r²SCAN run on ordered Cs0.6Li0.4Br [No. 44], neutral cesium monovacancy (VCs) (site 2 of 2), 30-atom simulation cell (remark: doubtful: the moment doesn't fit the electron count, so bands are partly filled on this k-mesh) finished: net spin moment of the cell = 0.666 μB, largest spin moment on one atom = 0.128 μB
r²SCAN+SOC run on YPt2Pd3 [No. 12], iridium replacing platinum (IrPt) (next to 6 Pd and 6 Pt), 1 out of 12 finished: density of states within about 0.4 eV of the Fermi level = 0.735 states/eV per atom
r²SCAN+D3(BJ)-ATM run on In3Ga3NP4As [No. 1] finished: hole mass (harmonic mean over directions) = 0.256 m_e, energy of mixing from In6NP4As and Ga6NP4As in the R3 structure = -12.76 meV/atom
r²SCAN run on BeNaAgSnSe4 [No. 82] finished: hole mass (harmonic mean over directions) = 1.017 m_e, energy of mixing from BeAg2SnSe4 and BeNa2SnSe4 in the I-42m structure = 0.546 meV/atom